formula; case; method; remark; result
Rh(cod)(Cp)* + O* → Rh(cyclo-CCH2CH2CHCHCH2CH2CH)(Cp)* + OH* step on Rh(100); cod: 1,5-cyclooctadiene; harmonic transition-state theory on optB88-vdW//rev-vdW-DF2; "the same calculation in rev-vdW-DF2 missed its lab check on barriers; an adsorbate's ring lies on the surface, and has nearly left its metal"; log10 of the reverse rate coefficient in s⁻¹ per surface site at 300 °C, for unit coverages of the reacting species -15.5
SiH3CH3* → CH3* + SiH3* on the Ni/Si-terminated NiSi(010) surface (b < a < c); -; harmonic transition-state theory on optB88-vdW//rev-vdW-DF2; "the same calculation in rev-vdW-DF2 missed its lab check on barriers; a pose with a barely broken bond is lower"; log10 of the reverse rate coefficient in s⁻¹ per surface site at 300 °C, for unit coverages of the reacting species -0.7
decomposition of adsorbed Mo(NH3)I2 to adsorbed MoI2 and NH3 over the Mo/N-terminated (001) surface of β-Mo2N; -; harmonic transition-state theory on RPBE//rev-vdW-DF2; "the program warned about an electronic state; the barrier may be far too high, as the path may not begin at the reactant's lowest pose"; log10 of the reverse rate coefficient in s⁻¹ per surface site at 300 °C, for unit coverages of the reacting species 7.1
elementary step SiH4* → SiH3* + H* on F-covered Ru(0001) with 11.8 preadsorbed F atoms per nm²; periodic surface cell of 1.02 square nanometres; harmonic transition-state theory on optB88-vdW//rev-vdW-DF2; "the same calculation in rev-vdW-DF2 missed its lab check on clean surfaces' barriers; an adsorbed state may be short-lived; the barrier may be too high, as the path starts above the reactants' lowest state; the layer rearranges into a higher form than its reference, and a lower one may exist; a lower path, on which other bonds change too, may exist; the barrier may be too low, as DFT didn't follow the whole path"; log10 of the reverse rate coefficient in s⁻¹ per surface site at 300 °C, for unit coverages of the reacting species 6.0
Ni(cyclo[CCHCHCHCH])(CH2CHCH2)* → Ni(CH2CHCH2)* + cyclo[CCHCHCHCH]* on Al-terminated Ni2Al3(10-11); -; harmonic transition-state theory on optB88-vdW//rev-vdW-DF2; the same calculation in rev-vdW-DF2 missed its lab check on barriers; log10 of the reverse rate coefficient in s⁻¹ per surface site at 300 °C, for unit coverages of the reacting species 7.3
reaction of adsorbed Al(CH3)3F with adsorbed WF5 to form adsorbed Al(CH3)2F and W(CH3)F5 on W(110); -; harmonic transition-state theory on optB88-vdW//rev-vdW-DF2; "the same calculation in rev-vdW-DF2 missed its lab check on barriers; a bond is so stretched that an adsorbate may be little more than its pieces; a lower path, on which other bonds change too, may exist; the path's real top is probably higher; only an estimate, as no saddle converged; further bonds break past the saddle"; log10 of the reverse rate coefficient in s⁻¹ per surface site at 300 °C, for unit coverages of the reacting species 10.1
SiH2I* → SiH2* + I* step on ZrSi2(021) with Si termination and axes c < a < b; -; harmonic transition-state theory on optB88-vdW//rev-vdW-DF2; the same calculation in rev-vdW-DF2 missed its lab check on barriers; log10 of the reverse rate coefficient in s⁻¹ per surface site at 300 °C, for unit coverages of the reacting species 5.2
surface reaction COH_ads → OH_ads + C_ads at the Al/Co-terminated (110) surface of CoAl; -; harmonic transition-state theory on rev-vdW-DF2; this method missed its lab check on barriers; log10 of the reverse rate coefficient in s⁻¹ per surface site at 300 °C, for unit coverages of the reacting species 1.4
reaction PtO(Cp)* → Pt(Cp)* + O* on Pt(111); -; harmonic transition-state theory on optB88-vdW//rev-vdW-DF2; the same calculation in rev-vdW-DF2 missed its lab check on barriers; log10 of the reverse rate coefficient in s⁻¹ per surface site at 300 °C, for unit coverages of the reacting species 6.4
bond cleavage in N2O* to yield NO* and N* on Mo(110) with an acetylacetonate adlayer of 2.3 ligands nm⁻²; 1.75 nm² cell, acac: acetylacetonate; harmonic transition-state theory on RPBE//rev-vdW-DF2; "the layer has a lower arrangement that the search missed; the barrier may be too high, as the path starts above the reactants' lowest state; the layer rearranges into a higher form than its reference, and a lower one may exist"; "log10 of the reverse rate coefficient in s⁻¹ per surface site at 300 °C, for unit coverages of the reacting species -8.6; log10(s_r) at 300 °C, with s_r the reactive sticking coefficient without blocking by the layer 0.0"
the reaction Al(CH3CH(CH2)CH3)3F* + RuF4* → Al(CH3CH(CH2)CH3)2F* + Ru(CH3CH(CH2)CH3)F4* on Al/Ru-terminated RuAl(110); -; harmonic transition-state theory on r²SCAN+rVV10//rev-vdW-DF2; "the same calculation in rev-vdW-DF2 missed its lab check on barriers; the barrier may be too low, as DFT didn't follow the whole path; the slab's lower magnetic state isn't used"; log10 of the reverse rate coefficient in s⁻¹ per surface site at 300 °C, for unit coverages of the reacting species -1.5
SiH2Cl–Cl bond-breaking step SiH2Cl2* → SiH2Cl* + Cl* on Si-terminated Mo3Si(110) with 3.0 CO nm⁻² preadsorbed; periodic surface cell of 1.35 square nanometres; harmonic transition-state theory on RPBE//rev-vdW-DF2; -; "log10 of the reverse rate coefficient in s⁻¹ per surface site at 300 °C, for unit coverages of the reacting species 10.2; log10(s_r) at 300 °C, with s_r the reactive sticking coefficient without blocking by the layer -2.4"